Si dangling bond (backed by three N) with added Cl near the interface of SiO2 on Si3N4, at a depth of 6.8 Å in amorphous Si3N4 from interface 1 by HSE06 (remark: one site in one model; this method missed its lab check) → isotropic hyperfine coupling constant A_iso of the 14N nucleus with the most spin density, charge state +1 38.7 MHz
bare Ru(0001), surface Ru atom (bonded to 9 Ru, and to Si and I of the adsorbate; 0.1 Å above the adsorbate-free surface's top heavy atom) beside reacted SiI4 (split into Si (on Ru) and 4 × I (on Ru)), coverage 0.99 per nm² by RPBE ΔSCF on r2SCAN+rVV10 geometries (remark: its lab check passed, but had no case like this; other products may be lower) → Ru 3d5/2 BE (vs. E_F, one-point calibration to experiment) 279.68 eV, Ru 3d5/2 BE shift from the substrate signal -0.31 eV
low-density a-InGaZnO4 model with ρ = 5.53 g·cm⁻³, Zn atom (bonded to 4 O; 3.09 Å from the defect) at interstitial H (charge -1; as H on metal; nearest metals Ga at 1.6 Å, Zn at 2.0 Å, Ga at 2.6 Å, Zn at 3.1 Å and In at 3.2 Å) by r2SCAN (remark: not checked against measurements; a learned potential made the glass; usually not the lowest form at this charge; without the cell's charged background, about 0.2 eV higher per unit of positive charge; with the core hole its sign may differ) → initial-state ΔBE(Zn 1s) vs. the Zn mean in the defect-free film -0.01 eV, Zn 1s binding energy shift in the initial-state approximation, relative to the same atom without the defect -0.01 eV
quartz (silica) (space group P3221, trigonal), carbon substituting for silicon next to phosphorus substituting for silicon, spin-1/2 center with charge 0 and roughly C1 symmetry by DD-PBE0 on HSE06 geometries (remark: this charge is never the stable one) → combined contribution of all carbon atoms to the net spin magnetisation 0.68 electrons, combined contribution of all oxygen atoms to the net spin magnetisation 0.30 electrons, combined contribution of all phosphorus atoms to the net spin magnetisation 0.00 electrons, combined contribution of all silicon atoms to the net spin magnetisation 0.02 electrons
gaseous CFClI, name: chlorofluoroiodomethyl radical by CCSD(T)//ωB97X-D3(BJ) (remark: not checked against measurements) → vertical ionisation energy (VIE) 8.56 eV, EA_v 0.93 eV, adiabatic electron affinity E_ea 2.33 eV, VDE (anion) 3.32 eV
clean TiN (100) facet, reaction [C4H3S]* + Ru(EtCp)2 → EtCp* + [C4H3S]Ru(EtCp)* (Ru(EtCp)2 = bis(ethylcyclopentadienyl)ruthenium) at a full inhibitor layer of thiophene (bound by thiophene → C4H3S* + ½ H2; 3.9 per nm²), less one molecule per cell,, 1.78 nm² periodic slab, gas held at 10 Pa by transition-state theory on rev-vdW-DF2//r2SCAN+rVV10 (remark: not checked against measurements; from a constrained structure, not a true saddle; with estimated vibrations) → log10 of the rate constant from the adsorbed state in s⁻¹ at 250 °C -22.2
adsorbed SiCl on the Ni-terminated (100) surface of δ-Ni2Si (axis setting b < a < c), slab cell with a surface area of 1.05 nm² by RPBE//rev-vdW-DF2 (remark: not checked against measurements; the surface itself rearranges; at best metastable in rev-vdW-DF2) → Ē_f per adsorbate (θ = 12.4 nm⁻², zero of energy: SiH4(g), HCl(g), H2(g)) -0.26 eV
HfO2(-111) (monoclinic phase, bare surface), etch step CH2F2(g) → CH2F (on 1 Hf and 1 O) + F (on 1 Hf) (CH2F2 breaking its C-F bond), 1.31 nm² slab cell by transition-state theory on r2SCAN+rVV10 (remark: not checked against measurements) → log10 of the gas-surface reaction rate per open site in s⁻¹ at 1 Torr and 250 °C, gas phase as the initial state -3.1, log10 of the gas-surface reaction rate per open site in s⁻¹ at 1 Torr and 600 °C, gas phase as the initial state -1.1, log10 of the surface reaction rate constant in s⁻¹ at 25 °C, from the adsorbed state -8.4, log10 of the surface reaction rate constant in s⁻¹ at 250 °C, from the adsorbed state 0.8, log10 of the surface reaction rate constant in s⁻¹ at 600 °C, from the adsorbed state 5.7
Si (silicon), cobalt interstitial by r2SCAN → nearest-neighbor Co-Si distance (charge state +1) 2.38 Å
atomic H adsorbed on Ir(111) precovered with 2.5 (MeCp) per nm², 1.61 nm² cell by rev-vdW-DF2 (remark: this method missed its lab check on clean surfaces) → formation energy w.r.t. H2 gas -0.44 eV
polar o-HfO2 with 3.12% of the cations replaced by Ca and 1.56% of the O sites left vacant as compensation, Hf31CaO63 SQS (one configuration), (001) film strained biaxially by 0%, collective polarization reversal with role reversal of polar and spacer layers by PBEsol (remark: the same calculation in r2SCAN+rVV10 missed its lab check; real films switch at far lower fields) → forward intrinsic coercive field (maximum-slope estimate from the switching path) 25.2 MV/cm, backward intrinsic coercive field (maximum-slope estimate from the switching path) 17.4 MV/cm
(0001) face of beta-Si3N4 carrying 6.0 NH2 sites and 6.0 NH sites per nm², band of the scissor of NH2 bonded to two Si (one mode per cell) at the reacting site before the step N-MoCl4* + NH3 → N-MoCl3(NH2)* + HCl (earlier: MoCl5 binds at N-H and loses Cl as HCl; one surface proton had also moved), 1.5 nm² per periodic cell by rev-vdW-DF2 (remark: such values missed their lab check in r2SCAN+rVV10) → harmonic vibrational frequency 1546 cm-1